Calculated properties

Task: estimate the r2SCAN+rVV10 result for orthorhombic AlBa2SbSe5 (Cmc21).
Answer: average Ba vibrational frequency ωav 86 1/cm, average Al vibrational frequency ωav 292 1/cm, average Sb vibrational frequency ωav 100 1/cm and average Se vibrational frequency ωav 124 1/cm

Task: estimate the r²SCAN result for FeB-type PtY (Pnma).
Answer: average Y vibrational frequency ωav 138 1/cm and average Pt vibrational frequency ωav 85 1/cm

Task: estimate the r²SCAN result for monoclinic CaO6RuSrY (Pc).
Answer: average Sr vibrational frequency ωav 137 1/cm, average Ca vibrational frequency ωav 186 1/cm, average Y vibrational frequency ωav 202 1/cm, average Ru vibrational frequency ωav 268 1/cm and average O vibrational frequency ωav 396 1/cm

Q: What does r2SCAN+U give for rhombohedral F6NiTi (R-3)?
A: The average Ni vibrational frequency ωav is 231 1/cm, the average Ti vibrational frequency ωav is 369 1/cm and the average F vibrational frequency ωav is 309 1/cm.

Task: estimate the r2SCAN+rVV10 result for C2H6MgO6 (P21/c).
Answer: average Mg vibrational frequency ωav 324 1/cm, average H vibrational frequency ωav 1679 1/cm, average C vibrational frequency ωav 919 1/cm and average O vibrational frequency ωav 459 1/cm

Task: estimate the r²SCAN result for wurtzite-derived Mg2N3P.
Answer: average Mg vibrational frequency ωav 328 1/cm, average P vibrational frequency ωav 568 1/cm and average N vibrational frequency ωav 610 1/cm

Q: What does r²SCAN give for tetragonal GeSbTi (P4/nmm)?
A: The average Ti vibrational frequency ωav is 228 1/cm, the average Ge vibrational frequency ωav is 166 1/cm and the average Sb vibrational frequency ωav is 121 1/cm.

Q: What does r²SCAN give for cubic Er4Rh7Sb6 (Im-3m)?
A: The average Er vibrational frequency ωav is 95 1/cm, the average Rh vibrational frequency ωav is 133 1/cm and the average Sb vibrational frequency ωav is 151 1/cm.

Task: estimate the r2SCAN+U result for PrMnGeO5 (P-1).
Answer: average Pr vibrational frequency ωav 137 1/cm, average Mn vibrational frequency ωav 275 1/cm, average Ge vibrational frequency ωav 301 1/cm and average O vibrational frequency ωav 444 1/cm

Task: estimate the r²SCAN result for monoclinic Te4V5 (C2/m).
Answer: phonon band center 163 1/cm, first-moment Debye temperature 313 K, largest gap in the phonon spectrum 14 1/cm, zero-point energy correction 30.4 meV per atom and cv at 298 K 0.277 J/(g K)

Q: What does r²SCAN give for trigonal Al2Ga3La3O14Sn (P321)?
A: The average La vibrational frequency ωav is 125 1/cm, the average Ga vibrational frequency ωav is 249 1/cm, the average Al vibrational frequency ωav is 489 1/cm, the average Sn vibrational frequency ωav is 216 1/cm and the average O vibrational frequency ωav is 443 1/cm.

Task: estimate the r²SCAN result for epsilon-NTi2 (P42/mnm).
Answer: average Ti vibrational frequency ωav 269 1/cm and average N vibrational frequency ωav 543 1/cm

Q: What does r2SCAN+U give for Sr6Co5O15 (C2)?
A: The average Sr vibrational frequency ωav is 140 1/cm, the average Co vibrational frequency ωav is 338 1/cm and the average O vibrational frequency ωav is 427 1/cm.

Q: What does r²SCAN give for As2O5 (P212121)?
A: The average As vibrational frequency ωav is 323 1/cm and the average O vibrational frequency ωav is 504 1/cm.

Task: estimate the r²SCAN result for trigonal MgO6SiTe (P-31c).
Answer: average Mg vibrational frequency ωav 270 1/cm, average Si vibrational frequency ωav 503 1/cm, average Te vibrational frequency ωav 270 1/cm and average O vibrational frequency ωav 530 1/cm

Task: estimate the r²SCAN result for hexagonal CdO (P63mc).
Answer: average Cd vibrational frequency ωav 119 1/cm and average O vibrational frequency ωav 390 1/cm